DFT results

* Sc3InGa4O12 (space group No. 12): r²SCAN+D3(BJ) (remark: doubtful: it includes the strain energy of another functional's geometry) InGaO3–ScGaO3 mixing energy (P63/mmc endmembers as reference) 7.791 meV/atom